First-principles data

Sc₆RhAs₂ (space group P6̄2m, hexagonal) by DFT-r2SCAN -> reflection dip wavelength λ_dip 520 nm, reflectivity at the dip 33 %
Rb2BeMnS4 (space group Fddd) by r2SCAN+rVV10 -> average electron effective mass 4.20 m_0
Y3Mn3S8 (space group R-3m) by DFT-HSE06 -> calculated bandgap energy 0.0 eV
LaY₂Ni₉ (space group R3̄m, rhombohedral) by DFT-r2SCAN -> mean La Bader volume 19.2 Å³, mean Y Bader volume 14.3 Å³, mean Ni Bader volume 14.0 Å³
Ca₃V₂Si₄O₁₄ (space group C2/c, monoclinic) by DFT-HSE06 -> calculated smallest direct gap 3.17 eV
PtCu₆Zn (space group P4/mmm, tetragonal) by DFT-r2SCAN -> density of states at the Fermi energy including spin-orbit interaction 0.29 per eV per atom, E_coh (SOC) 3.86 eV/atom
Fe₂NiPd₆ (space group Fmmm, orthorhombic) by DFT-r2SCAN -> total magnetic moment per atom 1.0 μ_B/atom
TaFe₄Al₃ (space group P4/mmm, tetragonal) by DFT-r2SCAN -> stiffness coefficient c11 257 GPa, stiffness coefficient c12 107 GPa, stiffness coefficient c13 78.2 GPa, stiffness coefficient c33 329 GPa, stiffness coefficient c44 107 GPa, stiffness coefficient c66 140 GPa